Computed values

MACE-MPA-0 (machine-learned potential) gives MgZnO2 [Amm2] a ΔE_f of -2.1 eV per atom.
LDA gives TaMoSSe3 [P3m1] (remark: doubtful: it includes the strain energy of another functional's geometry) a ΔE_f of -0.8 eV per atom.
PBEsol predicts that AlSi₂Se₆ [C222, orthorhombic] has a ΔE_f of -0.2 eV per atom.
LDA predicts that PtNi₃AuZn₃ [P4̄m2, tetragonal] (remark: doubtful: it includes the strain energy of another functional's geometry) has a ΔE_f of -0.2 eV per atom.
PBE gives Co₆MoSi₆ [P6/mmm, hexagonal] a ΔE_f of -0.5 eV per atom.
PBEsol predicts that LiMnPO4 [P-421m] (remark: not the ground state) has a ΔE_f of -2.1 eV per atom.
PET-MAD-S 1.6 (machine-learned potential) predicts that InGaS₂ [I222, orthorhombic] has a ΔE_f of -0.6 eV per atom.
PBEsol predicts that Pd₃Ru₂PtSi₃ [Amm2, orthorhombic] has a ΔE_f of -0.6 eV per atom.
PET-MAD-S 1.6 (machine-learned potential) gives Sn2Si3GeP8 [Pm] a ΔE_f of 0.1 eV per atom.
LAK predicts that WSn₂Se₆ [C2/m, monoclinic] (remark: doubtful: it includes the strain energy of another functional's geometry) has a ΔE_f of -0.2 eV per atom.
PBE predicts that RuWCN [P3m1, trigonal] (remark: doubtful: it includes the strain energy of another functional's geometry) has a ΔE_f of 0.0 eV per atom.
PBEsol gives NbTa₂ [P3̄m1, trigonal] a ΔE_f of 0.3 eV per atom.
SevenNet-0 (machine-learned potential) gives ZrCrN₂ [P6̄m2, hexagonal] a ΔE_f of -0.7 eV per atom.
rev-vdW-DF2 predicts that NbSn2S3Se3 [P3m1] has a ΔE_f of -0.6 eV per atom.
r2SCAN gives TiSnNbTe₆ [Cm, monoclinic] (remark: doubtful: it includes the strain energy of another functional's geometry) a ΔE_f of -0.5 eV per atom.
PBEsol gives Pb₃Zr₂Te₇ [I4/mmm, tetragonal] a ΔE_f of -0.3 eV per atom.